Calculated properties

When PdHf2 (Fd-3m) is calculated with r2SCAN, the absorption of a small sphere in water (400 to 700 nm) is 14 μm²/μm³ and the absorption of a small sphere in water (700 to 1350 nm) is 5.7 μm²/μm³.